Computed values

At the DD-PBE0 on HSE06 geometries level, the carbon-arsenic pair (C_Si–As_Si) in α-quartz SiO2 (charge 0, spin 1/2, about C1 symmetry, nucleus: O with 1 C at 1.39 Å and 1 Si at 1.66 Å, 3.94 Å from the atom with the most spin) (remark: this charge is never the stable one) shows an isotropic ¹⁷O hyperfine coupling a of -4.59 MHz, an axial ¹⁷O hyperfine coupling b (A∥ = a + 2b) of -5.85 MHz, a quadrupole coupling eQVzz/h of ¹⁷O of -10.1 MHz and a net spin on the atom (in its Voronoi cell) of 0.030 electrons.
According to r2SCAN on HSE06 geometries, an oxygen vacancy in m-HfO2 (charge -2, spin 1, on the O site with 4 Hf at a mean 2.20 Å, about C1 symmetry, nucleus: O with 4 Hf at 2.12 to 2.25 Å, 2.25 Å from the atom with the most spin) (remark: the ground state is unsure; in a test radical the isotropic part was over 25% off the all-electron value) has an isotropic ¹⁷O hyperfine coupling a of -9.30 MHz and an axial ¹⁷O hyperfine coupling b (A∥ = a + 2b) of -2.44 MHz.